monoclinic Ga$_{2}$Au$_{3}$PtMg$_{4}$ in #5 was studied in r2SCAN, where its average nearest-neighbor distance around Pt (CN = 10) equals 2.758 Å and its average nearest-neighbor distance around Au (CN = 10) equals 2.808 Å.